| crystal | case | method | remark | result |
|---|---|---|---|---|
| dried amorphous SiO2, with strained, exposed Si and 1.4 free OH per nm² | N atom (bonded to 3 C; one of 2 alike) of intact adsorbed 1,3-dimethylimidazol-2-ylidene, coverage 0.69 per nm² | r2SCAN ΔSCF on r2SCAN+rVV10 geometries | its lab check passed, but had no case like this; one small patch, and a learned potential made the glass; the surface is metastable, as it has a lower form | N 1s binding energy (referenced to the vacuum level of the adsorbate-free surface, calibrated to one measured line) 407.46 eV |
| amorphous Si₃N₄ (NH₂: 4.3 nm⁻², NH: 4.3 nm⁻²) | surface N atom (bonded to 2 H and Si, and to Zr of the adsorbate; donating 2 H bonds to N; 0.8 Å below the adsorbate-free surface's top heavy atom) beside intact adsorbed Zr(NMe2)4, coverage = 0.86/nm2 | PBEsol ΔSCF on r2SCAN+rVV10 geometries | its lab check passed, but had no case like this; one small patch, and a learned potential made the glass; the surface is metastable, as it has a lower form; partly dissociated, with a bond stretched by over 18%; a bond of the surface opens | N 1s binding energy (referenced to the vacuum level of the adsorbate-free surface, calibrated to one measured line) 402.33 eV; nitrogen 1s core-electron binding energy shift (ΔCEBE) from the same level in the substrate 1.16 eV |
| Ir(111) surface with a 1/4 ML (2×2) oxygen overlayer in fcc hollow sites | N atom (in C6H19N3Si; bonded to H, 2 C and Si) of reacted SiH(NMe2)3 (rearranged), coverage = 0.98/nm2 | PBEsol ΔSCF on r2SCAN+rVV10 geometries | its lab check passed, but had no case like this; other products may be lower; the hole is probably overscreened in this small cell | N 1s binding energy (referenced to the Fermi level, calibrated to one measured line) 400.83 eV |
| Ru(0001)-p(2×2)-O (θ = 1/4, hcp sites) | N atom (in C2H6N; bonded to 2 C, and to 2 Ru of the surface) of the adsorbed product of the step Ti(NMe2)4 → Ti(NMe2)3* + NMe2*, coverage = 0.99/nm2 | PBEsol ΔSCF on r2SCAN+rVV10 geometries | its lab check passed, but had no case like this; the product may have lower forms | N 1s binding energy (referenced to the Fermi level, calibrated to one measured line) 398.87 eV |
| amorphous InGaZnO4 with 6.9 OH per nm² | N atom (bonded to 2 C and Hf; accepting an H bond from O; one of 2 alike) of intact adsorbed Hf(NMe2)4, coverage 0.86 per nm² | HSE06 ΔSCF on r2SCAN+rVV10 geometries | its lab check passed, but had no case like this; one small patch, and a learned potential made the glass; the surface is metastable, as it has a lower form | N 1s binding energy (referenced to the vacuum level of the adsorbate-free surface, calibrated to one measured line) 402.58 eV |
| clean (10-10)-oriented AlN surface | surface N atom (bonded to 4 Al; 0.1 Å below the adsorbate-free surface's top heavy atom) beside the adsorbed product of the step MoO2Cl2 → MoO2Cl* + Cl*, coverage = 1.08/nm2 | PBEsol ΔSCF on r2SCAN+rVV10 geometries | its lab check passed, but had no case like this; the product may have lower forms | N 1s binding energy (referenced to the vacuum level of the adsorbate-free surface, calibrated to one measured line) 401.19 eV; nitrogen 1s core-electron binding energy shift (ΔCEBE) from the same level in the substrate -0.17 eV |
| Mo(110), with half a layer of O in threefold hollows (2×1) | N atom (in H3N2; bonded to 2 H and N, and to Mo of the surface) of the adsorbed product of the step N2H4 → NHNH2* + H* (N2H4 dissociates at a bond to H), coverage 0.89 per nm² | PBEsol ΔSCF on r2SCAN+rVV10 geometries | the product may have lower forms | N 1s binding energy (referenced to the Fermi level, calibrated to one measured line) 400.66 eV |